We ran hybrid DFT (HSE06) on Ga substituting for As in CaNi2SiAs (space group I4mm) (1 in 5) and found that its substitution energy is 0.85 eV.

When ordered BeSn0.5Ge0.5P2 (space group I-4) is calculated with DFT (r2SCAN), the elastic constant C33 is 147.6 GPa, the elastic constant C44 is 74.29 GPa, the Poisson's ratio (Hill average) is 0.209, the longitudinal speed of sound in a polycrystal is 6.724 km/s, the transverse speed of sound in a polycrystal is 4.077 km/s and the elastic Debye temperature is 505.2 K.

We ran DFT-LDA on Sc5In2Al(100) (space group I4/mmm) (thickness t = 4.5 Å) and found that its work function is 2.77 eV.

When Rh-site Pt in Zr4RhCu3 (space group R-3m) (sublattice concentration 1/4) is calculated with hybrid DFT (HSE06), the substitution energy is -0.37 eV.

We ran DFT (PBEsol) on CsVSe3(110) (space group C2221) (thickness t = 6.5 Å) and found that its work function is 3.72 eV.

When a sheet of Sn3TeSe8 is calculated with DFT (PBEsol), the electron affinity is 5.21 eV.

When Ti2IrRh (space group Cmcm) is calculated with r2SCAN+D3(BJ)-ATM, the density of states within about 0.2 eV of the Fermi level is 0.429 states/eV per atom.

When MgCdCoAs2O8 (space group P1) is calculated with DFT (PBEsol) (remark: doubtful), the hole mass (harmonic mean over directions) is 4.974 m_e.

When a neutral Se vacancy (site 1 of 3) in a sheet of Hf3TiS5Se3 (36-atom cell, from the pure elements) is calculated with DFT (PBEsol), the formation energy is 2.01 eV.

We ran r2SCAN+rVV10 on In2MnZr2S6 (space group C2/m) (remark: not the ground state) and found that its hole mass (harmonic mean over directions) is 0.361 m_e and its largest spin moment on one atom is 4.457 μB.

We ran DFT (PBEsol) on Ca2GeS4(010) (space group Fddd) (thickness t = 12.1 Å) and found that its electron affinity is 3.94 eV.

We ran DFT (r2SCAN) on RuCu3O6 (space group R-3) and found that its largest spin moment on one atom is 1.344 μB.

When the (0001) surface of PtAg (space group P-3m1) (9.5 Å film) is calculated with DFT-LDA, the density of states within about 0.2 eV of the Fermi level is 0.873 states/eV per atom.

When Ti6C2N(100) (space group P42/mnm) (thickness t = 9.9 Å) is calculated with DFT (r2SCAN), the surface energy is 2.91 J/m2.

We ran DFT (r2SCAN) on a neutral Ga-on-P antisite (site 1 of 6) in InGa5P6 (space group Pm) (24-atom cell) and found that its calculated widest gap near the Fermi level is 0.408 eV and its calculated gap between filled and empty levels is 0.000 eV.

When Ca3MgNb2N6 (space group P1) is calculated with MS1, the volume is 15.4 Å³/atom.

We ran DFT (r2SCAN) on La-site Lu in SrLaAuIn (space group F-43m) (sublattice concentration 1/8) and found that its density of states within about 0.4 eV of the Fermi level is 0.621 states/eV per atom.

We ran PET-OMat-S (machine-learned potential) on Lu substituting for Bi in Bi2O2Te (space group I4/mmm) (1 in 10) and found that its substitution energy is -5.16 eV.

When Pb substituting for Ga in Rh3NiGa2 (space group P4/mmm) (1 in 8) is calculated with HSE12 (remark: doubtful: the cell isn't fully relaxed), the density of states within about 0.4 eV of the Fermi level is 0.218 states/eV per atom, the spin polarisation near the Fermi level is -35.25 %, the net spin moment of the cell is 6.858 μB and the largest spin moment on one atom is 1.474 μB.

When LaPdGa4(110) (space group Cmcm) (thickness t = 4.2 Å) is calculated with DFT (PBEsol), the work function is 3.72 eV.

When a neutral Ni vacancy (site 1 of 2) in Ni2GaGeO6 (space group R3) (40-atom cell) is calculated with PBEsol+DMFT, the largest lasting moment of a d shell in the paramagnet is 1.800 μB and the largest instantaneous moment of a d shell is 1.852 μB.

When K2Ni3Se4(010) (space group Fddd) (thickness t = 7.8 Å) is calculated with hybrid DFT (HSE06) (remark: doubtful: it includes the strain energy of another functional's geometry), the surface energy is 0.94 J/m2.

When Hf2TiV2Se10 (space group P-3m1) is calculated with DFT-LDA, the density of states within about 0.4 eV of the Fermi level is 0.537 states/eV per atom, the spin polarisation near the Fermi level is 45.68 % and the largest spin moment on one atom is 1.200 μB.

When a neutral Te vacancy in Na2SiTeO6 (space group R3) (40-atom cell, from the pure elements) is calculated with DFT (r2SCAN), the formation energy is 12.18 eV.